| compound | case | method | remark | quadrupole coupling C_Q of ¹⁷O [MHz] | field-gradient asymmetry η |
|---|---|---|---|---|---|
| low-density a-InGaZnO4 (ρ = 4.75 g/cm³) | O atom (bonded to 1 In and 2 Ga; 2.93 Å from the defect) at an O vacancy holding one H (charge +1; as H on metal; the missing O was bonded to 1 In, 2 Ga and 1 Zn; nearest metals Ga at 1.9 Å, Ga at 2.2 Å, In at 2.3 Å, Zn at 2.5 Å and Ga at 3.0 Å) | r²SCAN | such values missed their lab check; a learned potential made the glass | 5.80 | 0.09 |